PdCoK$_2$F$_6$ (P4/mmm) | r²SCAN+U | largest atomic magnetic moment 2.58 Bohr magnetons | net magnetization 0.00 T | energy of the lowest non-ferromagnetic order relative to the ferromagnetic state -187 meV per magnetic atom
FeSr$_3$O$_5$ (P4/mmm) | r2SCAN (remark: the magnetic order is undecided) | largest atomic magnetic moment 3.08 Bohr magnetons | net magnetization 0.35 T | spin polarization ratio at the Fermi energy (absolute value) 39 % | energy of the lowest non-ferromagnetic order relative to the ferromagnetic state 4 meV per magnetic atom
Cr$_2$Zr$_5$H$_{13}$ (I$\bar{4}$m2) | r2SCAN | largest atomic magnetic moment 2.69 Bohr magnetons | net magnetization 0.00 T | spin polarization ratio at the Fermi energy (absolute value) 0.0 % | energy of the lowest non-ferromagnetic order relative to the ferromagnetic state -206.4 meV per magnetic atom
GdPd6Pt (Fm-3m) | r2SCAN (remark: the magnetic order is undecided) | largest atomic magnetic moment 6.99 Bohr magnetons | net magnetization 0.62 T | spin polarization ratio at the Fermi energy (absolute value) 9 % | energy of the lowest non-ferromagnetic order relative to the ferromagnetic state 1 meV per magnetic atom
NbCoF$_6$ (P$\bar{1}$) | r²SCAN+U (remark: the magnetic order is undecided) | largest atomic magnetic moment 2.63 Bohr magnetons | net magnetization 0.00 T | energy of the lowest non-ferromagnetic order relative to the ferromagnetic state -1 meV per magnetic atom
Ti2ClF5 (C2/m) | r²SCAN+rVV10 | largest atomic magnetic moment 0.69 Bohr magnetons | net magnetization 0.19 T | energy of the lowest non-ferromagnetic order relative to the ferromagnetic state 4 meV per magnetic atom
BiGd$_4$O$_4$Br (P4$_2$/mmc) | r2SCAN | largest atomic magnetic moment 6.85 Bohr magnetons | net magnetization 0.00 T | energy of the lowest non-ferromagnetic order relative to the ferromagnetic state -6 meV per magnetic atom
TiFeLi$_2$O$_4$ (Cm) | r²SCAN+U | largest atomic magnetic moment 3.39 Bohr magnetons | net magnetization 0.00 T | energy of the lowest non-ferromagnetic order relative to the ferromagnetic state -58 meV per magnetic atom
U$_3$Si$_2$C$_2$ (I4/mmm) | r2SCAN (remark: the magnetic order is undecided) | largest atomic magnetic moment 2.17 Bohr magnetons | net magnetization 0.13 T | spin polarization ratio at the Fermi energy (absolute value) 78 %
ZnMnS2 (P-4m2) | r2SCAN | largest atomic magnetic moment 4.12 Bohr magnetons | net magnetization 0.00 T | energy of the lowest non-ferromagnetic order relative to the ferromagnetic state -126 meV per magnetic atom
Al$_2$NiY$_6$ (Immm) | r2SCAN | largest atomic magnetic moment 0.13 Bohr magnetons | net magnetization 0.02 T | spin polarization ratio at the Fermi energy (absolute value) 2 % | energy of the lowest non-ferromagnetic order relative to the ferromagnetic state 8 meV per magnetic atom
Cr$_2$O$_5$B (C2/c) | PBE | largest atomic magnetic moment 2.03 Bohr magnetons | net magnetization 0.00 T | spin polarization ratio at the Fermi energy (absolute value) 0.0 % | energy of the lowest non-ferromagnetic order relative to the ferromagnetic state -1 meV per magnetic atom
Fe$_2$NaO$_2$N (P2$_1$) | HSE06 | largest atomic magnetic moment 3.67 Bohr magnetons | net magnetization 0.00 T | energy of the lowest non-ferromagnetic order relative to the ferromagnetic state -435 meV per magnetic atom
Ba2MnPb2 (Ibam) | r2SCAN | largest atomic magnetic moment 4.16 Bohr magnetons | net magnetization 0.00 T | spin polarization ratio at the Fermi energy (absolute value) 0.0 % | energy of the lowest non-ferromagnetic order relative to the ferromagnetic state -6 meV per magnetic atom
antiperovskite PdFe$_3$N | r²SCAN+rVV10 | largest atomic magnetic moment 2.68 Bohr magnetons | net magnetization 1.81 T | spin polarization ratio at the Fermi energy (absolute value) 80 % | energy of the lowest non-ferromagnetic order relative to the ferromagnetic state 118 meV per magnetic atom
Cu$_2$BiO$_4$ (I4$_1$/a) | r²SCAN+rVV10 | largest atomic magnetic moment 0.55 Bohr magnetons | net magnetization 0.00 T